Calculated properties

crystal; system; theory; remark; distance from the attacked Se to the leaving Se [Å]; distance from the attacked Se to the molecule's F [Å]; distance from the molecule's F to the transferred H [Å]; distance from the leaving Se to the transferred H [Å]
As2Se3 (amorphous); reaction Se-Se + HF → Se-F + H-Se of one molecule with one Se-Se bond, at one 2.37 Å bond picked as typical, with the attacked Se bonded to 1 Se and 1 As, and the leaving Se to 1 Se and 1 As at an angle of 90° to the bond, with the molecule beside it, before it reacts; r2SCAN+rVV10; a learned potential made the glass; 2.34; 3.07; 0.96; 3.11